GGA-PBEsol run on MgCdZnS3 in P3m1, no. 156 (remark: without LO-TO splitting) finished: ω_max(Γ) = 366 cm-1
HISS run on Pb2CdSnTe4 in R3m, no. 160, ε_[0001] = +1%, uniaxial finished: computed lowest direct bandgap = 1.280 eV, E_strain = 0.215 meV atom⁻¹, axial stress under uniaxial loading (tensile positive) = 0.227 GPa
GGA-PBEsol run on magnesium boron nitride in P6_3/m, no. 176, P = 3 GPa finished: lowest optical phonon frequency at Γ (imaginary shown as negative) = 242.6 cm-1, average κL at 300 K = 17.18 W/(m·K), κph(300 K) perpendicular to the c axis = 16.87 W/(m·K), c-axis κ_lat at 300 K = 17.81 W/(m·K), average lattice thermal conductivity of the isotopically pure crystal at 300 K = 17.79 W/(m·K)
vdW-DF2 run on Ba2Pd2Si3Ge3 in C2, no. 5 finished: enthalpy of formation = -0.40 eV per atom